First-principles data

| formula | space group | case | method | remark | surface energy γ [J m⁻²] |
|---|---|---|---|---|---|
| Cs3BiTe3 | Pnma | (011) surface | r2SCAN+rVV10 | - | 0.2 |
| K$_3$Ba$_4$Mn$_{12}$Ga$_4$As$_{16}$(01$\bar{1}$2) | P$\bar{3}$m1 | - | DFT (r2SCAN) | - | 0.6 |
| ReRuOsB$_6$(0 3 1) | Amm2 | - | DFT (r2SCAN) | - | 2.8 |
| YTa$_2$O$_5$N(1 0 0) | Pc | - | DFT (r2SCAN) | may be polar | 1.6 |